Computed values

Zr<sub>2</sub>Se<sub>2</sub>S (Fddd) by r2SCAN => width of the spectral range with hyperbolic behavior 0.00 eV, chroma C* 3, CIE L* 53, a* (CIE 1976 L*a*b*) -3, b* value 0.0, lowest principal plasma energy 2.86 eV
TaWSe (P4/nmm) by r2SCAN => width of the spectral range with hyperbolic behavior 0.00 eV, chroma C* 6, CIE L* 76, a* (CIE 1976 L*a*b*) 4, b* value 5, lowest principal plasma energy 1.28 eV
1T-Nb2CS2 (P-3m1) by r2SCAN => width of the spectral range with hyperbolic behavior 0.78 eV, chroma C* 6, CIE L* 66, a* (CIE 1976 L*a*b*) -2, b* value -5, lowest principal plasma energy 1.18 eV
PtZn<sub>3</sub> (Pm-3m) by r2SCAN => width of the spectral range with hyperbolic behavior 0.00 eV, chroma C* 2, CIE L* 84, a* (CIE 1976 L*a*b*) 2, b* value 1, lowest principal plasma energy 8.60 eV
BaAg<sub>9</sub> (Cmmm) by r2SCAN => width of the spectral range with hyperbolic behavior 0.00 eV, chroma C* 4, CIE L* 90, a* (CIE 1976 L*a*b*) -2, b* value 3, lowest principal plasma energy 4.58 eV
Ta2Zn3Al14Si (R-3m) by r2SCAN => width of the spectral range with hyperbolic behavior 0.00 eV, chroma C* 0.0, CIE L* 87, a* (CIE 1976 L*a*b*) 0.00, b* value 0.0, lowest principal plasma energy 4.36 eV
Li12Mg5Al12 (I-43m) by r2SCAN => width of the spectral range with hyperbolic behavior 0.00 eV, chroma C* 2, CIE L* 87, a* (CIE 1976 L*a*b*) -1, b* value -2, lowest principal plasma energy 2.93 eV
NdNi2Sb2 (I4/mmm) by r2SCAN => width of the spectral range with hyperbolic behavior 0.00 eV, chroma C* 7, CIE L* 75, a* (CIE 1976 L*a*b*) 1, b* value 7, lowest principal plasma energy 4.17 eV